compound; space group; method; result
Au1 Te1 Y4; Pnma, #62; r2SCAN; gold site moment 0.04 Bohr magnetons
Eu1 N7 Ra1 Si4; P6₃mc, #186; r2SCAN; europium site moment 6.00 Bohr magnetons
Ca1 O12 Pu3 Rb4; Im3̄m, #229; r²SCAN+U; plutonium site moment 1.97 Bohr magnetons
C26H16CuN4O4; P-1; r²SCAN+rVV10; copper site moment 0.64 Bohr magnetons